DFT results

monoclinic TiTa2W8(100) surface in C2/m, d_slab = 15.6 Å
functional: r2SCAN
near-Fermi-level density of states (DOS, window half-width ≈ 0.2 eV): 0.663 states/eV per atom

La2Rh2Bi, (100) film, about 8 Å thick (on the ordered crystal's own axes)
functional: MS1
near-Fermi-level density of states (DOS, window half-width ≈ 0.2 eV): 0.389 states/eV per atom

ScHCl in R-3m, sheet, 2 layers
functional: LDA
near-Fermi-level density of states (DOS, window half-width ≈ 0.2 eV): 0.211 states/eV per atom

orthorhombic Ru3Rh in Imm2
functional: r2SCAN
near-Fermi-level density of states (DOS, window half-width ≈ 0.2 eV): 0.865 states/eV per atom
mean Fermi velocity ⟨v_F⟩: 5.346 10⁵ m/s

orthorhombic Hf2O(001) surface in Pnnm, d_slab = 7.9 Å
functional: HSE06
near-Fermi-level density of states (DOS, window half-width ≈ 0.2 eV): 0.458 states/eV per atom

TiNi5, (010) film, slab thickness of about 10 Å
functional: WC
near-Fermi-level density of states (DOS, window half-width ≈ 0.2 eV): 1.145 states/eV per atom

CaZn in R-3m, (11-20) surface, 8.7 Å film
functional: r2SCAN
near-Fermi-level density of states (DOS, window half-width ≈ 0.2 eV): 0.908 states/eV per atom

cubic Ra2LuMoO6(110) surface in Fm-3m, d_slab = 11.8 Å
functional: MGGAC
near-Fermi-level density of states (DOS, window half-width ≈ 0.2 eV): 0.549 states/eV per atom